First-principles data

Crystal & Space group & Functional & Elastic constant C33 [GPa] & Elastic constant C44 [GPa] & Poisson's ratio (Hill average) & Longitudinal speed of sound in a polycrystal [km/s] & Transverse speed of sound in a polycrystal [km/s] & Elastic Debye temperature [K] \\
\hline
Zr4In2BO & P-3m1 & DFT (PBEsol) & 205.0 & 72.39 & 0.261 & 5.372 & 3.057 & 384.9 \\